Relaxed structures from a DFT study of atomic H adsorbed on Si-terminated TaSi2(10-12) precovered with 6.5 I per nm²

They can include metastable forms and reference structures, such as a clean host or a free molecule. Learned potentials proposed many of the starting structures, and made any amorphous part.

A slab (HI10Si60Ta27), relaxed in rev-vdW-DF2 with the first 45 atoms held:
98
Lattice="14.3049 0 0 -4.6427 10.6756 0 0 0 22.5" pbc="T T F"
Si 10.787 1.638 6
Si 6.519 2.264 6.038
Si -0.298 5.197 6
Si 9.74 5.822 6.038
Si 2.923 8.755 6
Si -1.344 9.381 6.038
Si 13.721 0.529 6.488
Si 2.636 4.087 6.488
Si 5.857 7.646 6.488
Ta 8.317 0.564 6.88
Si 4.068 1.101 6.86
Ta 11.538 4.123 6.88
Si 7.289 4.66 6.86
Ta 0.454 7.681 6.88
Si 10.509 8.218 6.86
Ta 0.257 3.004 7.31
Ta 3.478 6.563 7.31
Ta 6.698 10.121 7.31
Ta 1.67 0.107 7.74
Ta 4.891 3.665 7.74
Ta 8.112 7.224 7.74
Si 9.069 3.049 7.759
Si -2.015 6.607 7.759
Si 1.205 10.166 7.759
Si 12.182 1.921 8.132
Si 1.098 5.48 8.132
Si 4.319 9.038 8.132
Si 6.761 2.045 8.581
Si 2.493 2.671 8.62
Si 9.981 5.604 8.581
Si 5.714 6.229 8.62
Si -1.103 9.162 8.581
Si 8.935 9.788 8.62
Si 9.695 0.936 9.069
Si -1.389 4.494 9.069
Si 1.831 8.053 9.069
Si 0.042 1.508 9.442
Si 3.263 5.067 9.442
Si 6.483 8.625 9.442
Ta 4.291 0.971 9.461
Ta 7.512 4.53 9.461
Ta 10.733 8.088 9.461
Ta 10.536 3.411 9.891
Ta -0.548 6.97 9.891
Ta 2.672 10.528 9.891
Ta 11.945 0.527 10.279
Si 5.064 3.455 10.304
Ta 0.865 4.079 10.296
Si 8.27 7.001 10.32
Ta 4.092 7.631 10.285
Si -2.796 10.56 10.324
Si 8.182 2.316 10.691
Si 11.392 5.882 10.694
Si 0.314 9.43 10.691
Si 1.692 6.635 11.146
Si 4.914 10.176 11.134
Si 2.643 2.413 11.151
Si 12.784 3.12 11.164
Si 9.105 9.565 11.231
Si 5.891 6.021 11.304
Si 5.706 1.316 11.735
Si 8.884 4.91 11.73
Si -2.198 8.457 11.771
Ta 0.257 1.444 11.991
Ta 3.504 4.965 11.98
Ta 6.71 8.528 11.99
Si 10.391 1.863 12.175
Si -0.692 5.394 12.222
Si 2.546 8.982 12.155
Ta 6.521 3.771 12.415
Ta 9.732 7.36 12.407
Ta 3.32 0.224 12.463
Ta 7.968 0.803 12.814
Ta 11.126 4.389 12.81
Ta 0.088 7.932 12.804
Si 12.202 0.294 12.882
Si 1.228 4.081 12.924
Si 4.369 7.501 12.928
Si 4.148 2.696 13.062
Si -3.689 9.944 13.125
Si 7.378 6.304 13.309
H 1.087 2.513 13.426
Si 8.788 3.152 13.517
Si -2.255 6.678 13.502
Si 0.981 10.227 13.52
Si 12.76 2.584 13.711
Si 5.299 10.036 13.73
Si 2.139 6.555 13.751
I 5.375 3.605 15.101
I 9.597 8.685 15.062
I 2.875 0.682 15.302
I 6.985 0.247 15.543
I 10.035 4.097 15.532
I -0.949 7.52 15.52
I 6.922 6.567 15.842
I -0.701 2.452 16.102
I 2.596 6.192 16.227
I 5.927 10.233 16.209

A slab (HI10Si60Ta27), relaxed in rev-vdW-DF2 with the first 45 atoms held:
98
Lattice="14.3049 0 0 -4.6427 10.6756 0 0 0 22.5" pbc="T T F"
Si 10.787 1.638 6
Si 6.519 2.264 6.038
Si -0.298 5.197 6
Si 9.74 5.822 6.038
Si 2.923 8.755 6
Si -1.344 9.381 6.038
Si 13.721 0.529 6.488
Si 2.636 4.087 6.488
Si 5.857 7.646 6.488
Ta 8.317 0.564 6.88
Si 4.068 1.101 6.86
Ta 11.538 4.123 6.88
Si 7.289 4.66 6.86
Ta 0.454 7.681 6.88
Si 10.509 8.218 6.86
Ta 0.257 3.004 7.31
Ta 3.478 6.563 7.31
Ta 6.698 10.121 7.31
Ta 1.67 0.107 7.74
Ta 4.891 3.665 7.74
Ta 8.112 7.224 7.74
Si 9.069 3.049 7.759
Si -2.015 6.607 7.759
Si 1.205 10.166 7.759
Si 12.182 1.921 8.132
Si 1.098 5.48 8.132
Si 4.319 9.038 8.132
Si 6.761 2.045 8.581
Si 2.493 2.671 8.62
Si 9.981 5.604 8.581
Si 5.714 6.229 8.62
Si -1.103 9.162 8.581
Si 8.935 9.788 8.62
Si 9.695 0.936 9.069
Si -1.389 4.494 9.069
Si 1.831 8.053 9.069
Si 0.042 1.508 9.442
Si 3.263 5.067 9.442
Si 6.483 8.625 9.442
Ta 4.291 0.971 9.461
Ta 7.512 4.53 9.461
Ta 10.733 8.088 9.461
Ta 10.536 3.411 9.891
Ta -0.548 6.97 9.891
Ta 2.672 10.528 9.891
Ta 11.948 0.528 10.277
Si 5.031 3.434 10.343
Ta 0.865 4.08 10.275
Si 8.283 7.005 10.325
Ta 4.091 7.64 10.274
Si -2.798 10.578 10.32
Si 8.176 2.321 10.711
Si 11.399 5.876 10.695
Si 0.322 9.429 10.694
Si 12.781 3.077 11.137
Si 1.699 6.621 11.136
Si 4.906 10.207 11.14
Si 5.867 5.982 11.234
Si 9.062 9.529 11.193
Si 2.662 2.464 11.279
Si 5.7 1.31 11.649
Si -2.166 8.447 11.747
Si 8.873 4.879 11.774
Ta 0.253 1.392 11.988
Ta 3.487 4.944 12.002
Ta 6.677 8.537 11.973
Si 10.415 1.861 12.189
Si -0.664 5.419 12.174
Si 2.54 8.983 12.206
Ta 3.321 0.236 12.44
Ta 6.474 3.771 12.504
Ta 9.76 7.342 12.463
Ta 7.945 0.821 12.819
Ta 11.166 4.377 12.803
Ta 0.103 7.927 12.816
Si 12.221 0.356 12.912
Si 1.152 3.917 12.924
Si 4.377 7.506 12.889
Si 7.4 6.377 13.105
Si -3.723 9.83 13.091
Si 4.107 2.735 13.405
Si 8.84 3.112 13.529
Si -2.235 6.669 13.519
Si 0.945 10.277 13.533
Si -1.126 2.942 13.725
Si 2.182 6.605 13.734
Si 5.314 10.06 13.735
H 5.77 2.651 13.824
I 2.213 0.035 15.125
I 6.391 5.21 15.102
I 9.271 7.897 15.265
I 10.14 4.009 15.528
I -0.856 7.336 15.547
I 6.866 0.485 15.552
I 3.607 3.1 15.915
I -0.669 2.55 16.195
I 2.798 6.854 16.21
I 5.854 9.782 16.197

A slab (HI10Si60Ta27), relaxed in rev-vdW-DF2 with the first 45 atoms held:
98
Lattice="14.3049 0 0 -4.6427 10.6756 0 0 0 22.5" pbc="T T F"
Si 10.787 1.638 6
Si 6.519 2.264 6.038
Si -0.298 5.197 6
Si 9.74 5.822 6.038
Si 2.923 8.755 6
Si -1.344 9.381 6.038
Si 13.721 0.529 6.488
Si 2.636 4.087 6.488
Si 5.857 7.646 6.488
Ta 8.317 0.564 6.88
Si 4.068 1.101 6.86
Ta 11.538 4.123 6.88
Si 7.289 4.66 6.86
Ta 0.454 7.681 6.88
Si 10.509 8.218 6.86
Ta 0.257 3.004 7.31
Ta 3.478 6.563 7.31
Ta 6.698 10.121 7.31
Ta 1.67 0.107 7.74
Ta 4.891 3.665 7.74
Ta 8.112 7.224 7.74
Si 9.069 3.049 7.759
Si -2.015 6.607 7.759
Si 1.205 10.166 7.759
Si 12.182 1.921 8.132
Si 1.098 5.48 8.132
Si 4.319 9.038 8.132
Si 6.761 2.045 8.581
Si 2.493 2.671 8.62
Si 9.981 5.604 8.581
Si 5.714 6.229 8.62
Si -1.103 9.162 8.581
Si 8.935 9.788 8.62
Si 9.695 0.936 9.069
Si -1.389 4.494 9.069
Si 1.831 8.053 9.069
Si 0.042 1.508 9.442
Si 3.263 5.067 9.442
Si 6.483 8.625 9.442
Ta 4.291 0.971 9.461
Ta 7.512 4.53 9.461
Ta 10.733 8.088 9.461
Ta 10.536 3.411 9.891
Ta -0.548 6.97 9.891
Ta 2.672 10.528 9.891
Ta 11.952 0.528 10.278
Si 5.072 3.462 10.328
Ta 0.866 4.084 10.277
Si 8.283 6.99 10.32
Ta 4.092 7.648 10.298
Si -2.803 10.584 10.312
Si 8.205 2.337 10.69
Si 11.408 5.862 10.691
Si 0.329 9.424 10.708
Si 4.92 10.209 11.142
Si 12.773 3.098 11.151
Si 1.703 6.653 11.165
Si 9.096 9.566 11.238
Si 2.687 2.488 11.284
Si 5.891 5.996 11.26
Si 5.734 1.336 11.677
Si -2.14 8.518 11.714
Si 8.945 4.896 11.77
Ta 0.266 1.435 11.966
Ta 3.479 4.979 12.02
Ta 6.705 8.542 11.977
Si 10.402 1.883 12.179
Si -0.675 5.457 12.178
Si 2.567 8.994 12.226
Ta 3.334 0.274 12.396
Ta 6.631 3.77 12.401
Ta 9.819 7.365 12.364
Ta 7.974 0.878 12.801
Si 12.175 0.297 12.904
Si 1.023 3.882 12.912
Ta 11.212 4.447 12.861
Si 4.336 7.45 12.93
Ta 0.099 7.991 12.921
Si 4.302 2.819 13.144
Si 7.466 6.36 13.096
Si -3.662 9.927 13.083
Si -2.165 6.776 13.55
Si 0.987 10.325 13.486
Si 12.918 2.58 13.713
Si 5.101 9.796 13.719
Si 9.04 3.105 13.772
H 3.696 4.312 13.756
Si 1.873 6.184 13.756
I 3.142 1.592 15.087
I 6.579 5.038 15.1
I 9.777 8.629 15.092
I 6.849 0.569 15.476
I 11.668 5.333 15.632
I -0.284 8.321 15.743
I -0.724 1.968 16.095
I 5.652 9.17 16.123
I 2.446 5.62 16.173
I 9.506 2.619 16.286

A slab (HI10Si60Ta27), relaxed in rev-vdW-DF2 with the first 45 atoms held:
98
Lattice="14.3049 0 0 -4.6427 10.6756 0 0 0 22.5" pbc="T T F"
Si 10.787 1.638 6
Si 6.519 2.264 6.038
Si -0.298 5.197 6
Si 9.74 5.822 6.038
Si 2.923 8.755 6
Si -1.344 9.381 6.038
Si 13.721 0.529 6.488
Si 2.636 4.087 6.488
Si 5.857 7.646 6.488
Ta 8.317 0.564 6.88
Si 4.068 1.101 6.86
Ta 11.538 4.123 6.88
Si 7.289 4.66 6.86
Ta 0.454 7.681 6.88
Si 10.509 8.218 6.86
Ta 0.257 3.004 7.31
Ta 3.478 6.563 7.31
Ta 6.698 10.121 7.31
Ta 1.67 0.107 7.74
Ta 4.891 3.665 7.74
Ta 8.112 7.224 7.74
Si 9.069 3.049 7.759
Si -2.015 6.607 7.759
Si 1.205 10.166 7.759
Si 12.182 1.921 8.132
Si 1.098 5.48 8.132
Si 4.319 9.038 8.132
Si 6.761 2.045 8.581
Si 2.493 2.671 8.62
Si 9.981 5.604 8.581
Si 5.714 6.229 8.62
Si -1.103 9.162 8.581
Si 8.935 9.788 8.62
Si 9.695 0.936 9.069
Si -1.389 4.494 9.069
Si 1.831 8.053 9.069
Si 0.042 1.508 9.442
Si 3.263 5.067 9.442
Si 6.483 8.625 9.442
Ta 4.291 0.971 9.461
Ta 7.512 4.53 9.461
Ta 10.733 8.088 9.461
Ta 10.536 3.411 9.891
Ta -0.548 6.97 9.891
Ta 2.672 10.528 9.891
Ta 11.952 0.522 10.274
Si 5.067 3.452 10.318
Ta 0.857 4.078 10.274
Si 8.267 6.99 10.322
Ta 4.097 7.631 10.299
Si -2.801 10.565 10.331
Si 8.176 2.309 10.709
Si 11.392 5.873 10.693
Si 0.311 9.431 10.696
Si 12.769 3.085 11.139
Si 1.7 6.622 11.14
Si 4.911 10.186 11.139
Si 2.621 2.412 11.202
Si 5.969 6.05 11.17
Si 9.093 9.542 11.229
Si 5.685 1.336 11.761
Si 8.864 4.891 11.756
Si -2.202 8.447 11.772
Ta 0.231 1.414 11.983
Ta 3.517 4.952 11.996
Ta 6.699 8.518 11.993
Si 2.516 9 12.135
Si 10.39 1.879 12.205
Si -0.672 5.413 12.179
Ta 9.73 7.334 12.413
Ta 3.307 0.211 12.489
Ta 6.427 3.833 12.477
Ta 7.959 0.796 12.826
Ta 11.142 4.384 12.811
Ta 0.087 7.919 12.801
Si 12.23 0.393 12.884
Si 1.156 3.917 12.91
Si 4.342 7.6 12.941
H 5.053 5.084 13.119
Si -3.712 9.914 13.126
Si 4.099 2.665 13.153
Si 7.36 6.308 13.314
Si 8.752 3.146 13.54
Si -2.248 6.671 13.5
Si 0.974 10.214 13.541
Si -1.133 2.962 13.731
Si 5.405 10.17 13.74
Si 2.17 6.571 13.752
I 9.568 8.631 15.061
I 2.778 0.616 15.31
I 5.409 3.322 15.263
I 10.059 4.102 15.519
I -0.934 7.499 15.523
I 7.065 0.023 15.563
I 6.83 6.551 15.822
I -0.592 2.672 16.19
I 2.626 6.126 16.206
I 6.043 10.366 16.212

A slab (HI10Si60Ta27), relaxed in rev-vdW-DF2 with the first 45 atoms held:
98
Lattice="14.3049 0 0 -4.6427 10.6756 0 0 0 22.5" pbc="T T F"
Si 10.787 1.638 6
Si 6.519 2.264 6.038
Si -0.298 5.197 6
Si 9.74 5.822 6.038
Si 2.923 8.755 6
Si -1.344 9.381 6.038
Si 13.721 0.529 6.488
Si 2.636 4.087 6.488
Si 5.857 7.646 6.488
Ta 8.317 0.564 6.88
Si 4.068 1.101 6.86
Ta 11.538 4.123 6.88
Si 7.289 4.66 6.86
Ta 0.454 7.681 6.88
Si 10.509 8.218 6.86
Ta 0.257 3.004 7.31
Ta 3.478 6.563 7.31
Ta 6.698 10.121 7.31
Ta 1.67 0.107 7.74
Ta 4.891 3.665 7.74
Ta 8.112 7.224 7.74
Si 9.069 3.049 7.759
Si -2.015 6.607 7.759
Si 1.205 10.166 7.759
Si 12.182 1.921 8.132
Si 1.098 5.48 8.132
Si 4.319 9.038 8.132
Si 6.761 2.045 8.581
Si 2.493 2.671 8.62
Si 9.981 5.604 8.581
Si 5.714 6.229 8.62
Si -1.103 9.162 8.581
Si 8.935 9.788 8.62
Si 9.695 0.936 9.069
Si -1.389 4.494 9.069
Si 1.831 8.053 9.069
Si 0.042 1.508 9.442
Si 3.263 5.067 9.442
Si 6.483 8.625 9.442
Ta 4.291 0.971 9.461
Ta 7.512 4.53 9.461
Ta 10.733 8.088 9.461
Ta 10.536 3.411 9.891
Ta -0.548 6.97 9.891
Ta 2.672 10.528 9.891
Ta 11.959 0.535 10.273
Si 5.063 3.452 10.322
Ta 0.854 4.076 10.266
Si 8.26 6.996 10.321
Ta 4.091 7.647 10.347
Si -2.793 10.574 10.324
Si 8.182 2.314 10.696
Si 11.39 5.878 10.693
Si 0.322 9.435 10.703
Si 12.767 3.089 11.134
Si 1.693 6.635 11.138
Si 4.92 10.19 11.134
Si 2.638 2.425 11.197
Si 9.094 9.552 11.221
Si 5.907 5.998 11.254
Si 5.685 1.338 11.767
Si 8.877 4.91 11.762
Si -2.189 8.462 11.766
Ta 0.242 1.43 11.975
Ta 3.471 4.974 11.969
Ta 6.708 8.521 11.973
Si 2.531 8.991 12.126
Si 10.398 1.88 12.184
Si -0.678 5.418 12.165
Ta 6.527 3.772 12.441
Ta 9.731 7.356 12.404
Ta 3.317 0.241 12.469
Ta 7.974 0.802 12.816
Ta 11.159 4.391 12.815
Ta 0.088 7.921 12.808
Si 12.244 0.434 12.882
Si 1.101 3.881 12.89
Si 4.42 7.435 13.047
Si 4.136 2.76 13.128
Si -3.696 9.929 13.102
Si 7.307 6.341 13.324
Si 8.803 3.146 13.535
Si -2.25 6.687 13.5
Si 0.992 10.215 13.517
Si -1.188 2.898 13.742
Si 1.887 6.202 13.717
Si 5.463 10.181 13.727
H 3.958 7.973 14.393
I 9.576 8.703 15.053
I 5.526 3.515 15.167
I 2.831 0.798 15.258
I 7.04 0.144 15.536
I 10.069 4.101 15.527
I -0.982 7.585 15.526
I 6.904 6.589 15.875
I -0.653 2.546 16.188
I 2.364 5.764 16.18
I 6.008 10.343 16.218

A slab (I10Si60Ta27), relaxed in rev-vdW-DF2 with the first 45 atoms held:
97
Lattice="14.3049 0 0 -4.6427 10.6756 0 0 0 22.5" pbc="T T F"
Si 10.787 1.638 6
Si 6.519 2.264 6.038
Si -0.298 5.197 6
Si 9.74 5.822 6.038
Si 2.923 8.755 6
Si -1.344 9.381 6.038
Si 13.721 0.529 6.488
Si 2.636 4.087 6.488
Si 5.857 7.646 6.488
Ta 8.317 0.564 6.88
Si 4.068 1.101 6.86
Ta 11.538 4.123 6.88
Si 7.289 4.66 6.86
Ta 0.454 7.681 6.88
Si 10.509 8.218 6.86
Ta 0.257 3.004 7.31
Ta 3.478 6.563 7.31
Ta 6.698 10.121 7.31
Ta 1.67 0.107 7.74
Ta 4.891 3.665 7.74
Ta 8.112 7.224 7.74
Si 9.069 3.049 7.759
Si -2.015 6.607 7.759
Si 1.205 10.166 7.759
Si 12.182 1.921 8.132
Si 1.098 5.48 8.132
Si 4.319 9.038 8.132
Si 6.761 2.045 8.581
Si 2.493 2.671 8.62
Si 9.981 5.604 8.581
Si 5.714 6.229 8.62
Si -1.103 9.162 8.581
Si 8.935 9.788 8.62
Si 9.695 0.936 9.069
Si -1.389 4.494 9.069
Si 1.831 8.053 9.069
Si 0.042 1.508 9.442
Si 3.263 5.067 9.442
Si 6.483 8.625 9.442
Ta 4.291 0.971 9.461
Ta 7.512 4.53 9.461
Ta 10.733 8.088 9.461
Ta 10.536 3.411 9.891
Ta -0.548 6.97 9.891
Ta 2.672 10.528 9.891
Ta 11.954 0.524 10.274
Si 5.061 3.457 10.312
Ta 0.864 4.088 10.278
Si 8.266 7 10.322
Ta 4.093 7.636 10.282
Si -2.799 10.569 10.325
Si 8.184 2.314 10.693
Si 11.394 5.876 10.693
Si 0.316 9.432 10.691
Si 12.77 3.091 11.141
Si 1.698 6.633 11.137
Si 4.915 10.185 11.137
Si 2.613 2.412 11.195
Si 9.093 9.551 11.231
Si 5.873 6.02 11.321
Si 5.694 1.321 11.742
Si 8.889 4.898 11.741
Si -2.196 8.454 11.767
Ta 0.233 1.42 11.978
Ta 3.471 4.948 11.992
Ta 6.707 8.527 11.991
Si 10.404 1.875 12.2
Si -0.667 5.42 12.184
Si 2.546 8.987 12.16
Ta 6.524 3.769 12.421
Ta 9.736 7.347 12.408
Ta 3.317 0.225 12.468
Ta 7.962 0.806 12.815
Ta 11.157 4.388 12.814
Ta 0.088 7.933 12.803
Si 12.235 0.396 12.888
Si 1.136 3.919 12.917
Si 4.365 7.515 12.932
Si 4.138 2.704 13.084
Si -3.695 9.926 13.11
Si 7.376 6.304 13.309
Si 8.797 3.147 13.529
Si -2.246 6.68 13.502
Si 0.981 10.227 13.524
Si -1.135 2.951 13.74
Si 2.11 6.512 13.733
Si 5.395 10.159 13.734
I 5.417 3.585 15.116
I 9.603 8.678 15.061
I 2.82 0.754 15.271
I 7.005 0.217 15.547
I 10.065 4.092 15.527
I -0.95 7.545 15.522
I 6.89 6.604 15.832
I -0.602 2.649 16.2
I 2.568 6.13 16.206
I 6.006 10.358 16.214
